[r2SCAN+rVV10] monoclinic HfO2 (P21/c) alloyed with Sr and Ta at 6.25% and 12.5% of the metal sites, respectively, stress-free, one quasi-random Hf26Ta4Sr2O64 cell: average Born effective charge of Ta = 6.09 e, average Born effective charge of Hf = 5.18 e, average Born effective charge of Sr = 2.62 e, average Born effective charge of O = -2.57 e